Mn_Co at the Σ3 (112)[1-10] STGB in fluorite-type CoSi<sub>2</sub>, 2.89 solute atoms per nm² / r2SCAN + Landauer transport (remark: this method missed its lab check on pure metals' clean boundaries; the solute changed the boundary's structure; what a magnetic solute adds depends strongly on the functional; may not be converged) / AR_↑ 4.53 fΩ m² / spin-down RA product 4.05 fΩ m²
Mn at the Σ13 (431)[-111] symmetric tilt grain boundary in bcc Mo, substituting for Mo, 0.99 solute atoms per nm² / PBEsol + Landauer transport (remark: the same calculation in r2SCAN missed its lab check on pure metals' clean boundaries; what a magnetic solute adds depends strongly on the functional; the functionals differ on the solute's moment; may not be converged) / AR_↑ 1.58 fΩ m² / spin-down RA product 1.54 fΩ m²
Co substituting for Si at the (101) twin boundary in MnP-type NiSi, 0.99 solute atoms per nm² / r2SCAN + Landauer transport (remark: this method missed its lab check on pure metals' clean boundaries; a lower structure may exist; what a magnetic solute adds depends strongly on the functional; may not be converged) / AR_↑ 4.51 fΩ m² / spin-down RA product 4.85 fΩ m²